With r²SCAN+U, we obtain for Ni8Rh15ZrO32 [P1, No. 1] a formation energy from the elements of -1.13 eV atom⁻¹.
With r²SCAN, we obtain for CaGe2O5 [P-1] a formation energy from the elements of -2.28 eV atom⁻¹.
With r²SCAN+rVV10, we obtain for MgInF5 [C2/c, No. 15] a formation energy from the elements of -3.26 eV atom⁻¹.
Calculations on ThZr5N5 [C2/m] with r²SCAN yield a formation energy from the elements of -1.66 eV atom⁻¹.
Calculations on Sc2Mg2Ru [I4/mmm] with r²SCAN yield a formation energy from the elements of -0.35 eV atom⁻¹.
With rev-vdW-DF2, we obtain for Ta2Te [P4/nmm, No. 129] a formation energy from the elements of -0.20 eV atom⁻¹.
With r²SCAN, we obtain for LiPbI3 [P-3, No. 147] a formation energy from the elements of -0.99 eV atom⁻¹.
With GGA-PBEsol, we obtain for Hf5Si3 [P63/mcm, No. 193] a formation energy from the elements of -0.81 eV atom⁻¹. As measured, it has a formation enthalpy of -133.5 kcal/mol (298 K).
Calculations on Y4HgS2 [Cmcm, No. 63] with r²SCAN yield a formation energy from the elements of -1.52 eV atom⁻¹.
With HSE, we obtain for ordered Mg0.25Zn0.75S [P-43m, No. 215] a formation energy from the elements of -1.11 eV atom⁻¹.
With r²SCAN, we obtain for V6MnGe [Pm-3] a formation energy from the elements of -0.23 eV atom⁻¹.
Calculations on PbTcO3 [Fd-3m, No. 227] with r²SCAN yield a formation energy from the elements of -1.48 eV atom⁻¹.